Computed values

| Formula | Space group | System | Functional | Remark | Result |
|---|---|---|---|---|---|
| AlCu2Hf(10-10) | P6_3/mmc, hexagonal | 10.8 Å film | DFT-r2SCAN | - | density of states within about 0.2 eV of the Fermi level 0.452 states/eV per atom |
| Zr2N2O | I4/mmm | (101) surface, 3.8 Å film | DFT-PBEsol | - | calculated smallest direct gap 3.194 eV |
| ordered CuTe0.5Se1.5 | Cc, monoclinic | S(Se) (site 2 of 3), 1 in 18 | DD-RSH-CAM+SOC | - | calculated widest gap near the Fermi level 1.000 eV; calculated gap between filled and empty levels 1.000 eV |
| Ag3Au5Ti6 | Amm2, orthorhombic | - | DFT-PBEsol | - | density of states within about 0.4 eV of the Fermi level 0.651 states/eV per atom; spin polarisation near the Fermi level 7.72 %; largest spin moment on one atom 0.270 μB; energy of mixing from Ti3Au4 and Ti3Ag4 in the I4/mmm structure -8.453 meV/atom |
| Al3HfPd4 | R-3m, rhombohedral | Ta(Hf), 1 in 4 | DFT-HSE06 | - | substitution energy 1.38 eV |
| FeO6Pb2Ta(100) | I4/m, tetragonal | 5.6 Å film | DFT-PBEsol | not the ground state | electron affinity 3.30 eV |
| In4Pd3RhSr2 | C222, orthorhombic | Hg(In) (site 2 of 3), 1 in 12 | mBEEF | doubtful: it includes the strain energy of another functional's geometry | substitution energy 0.57 eV |
| B2CIr2La(100) | I4/mmm, tetragonal | 3.8 Å film | MACE-MPA-0 (machine-learned potential) | - | surface energy 1.86 J/m² |